Simulation summary

Q: What does PBEsol (partly with r²SCAN force constants) + T-matrix and Boltzmann transport give for La<sub>Zn</sub> in ZnInGaO<sub>4</sub> (indium gallium zinc oxide) (R3m, No. 160) (ordered cell, defect charge +1, defect density 1e20 cm⁻³, scattering by free carriers not included) (remark: the same calculation in r2SCAN missed its lab check on dopants that give free carriers; the defect's scattering is probably a little low; the real, disordered material conducts heat much less well)?
A: The mean phonon-defect scattering rate at 0.5 THz (force-constant perturbation only) is 0.22 ns⁻¹, the mean phonon-defect scattering rate at 1 THz (force-constant perturbation only) is 3.8 ns⁻¹, the mean phonon-defect scattering rate at 1.5 THz (force-constant perturbation only) is 52 ns⁻¹, the mean phonon-defect scattering rate at 2 THz (force-constant perturbation only) is 160 ns⁻¹, the mean phonon-defect scattering rate at 3 THz (force-constant perturbation only) is 80 ns⁻¹ and the mean phonon-defect scattering rate at 4 THz (force-constant perturbation only) is 40 ns⁻¹.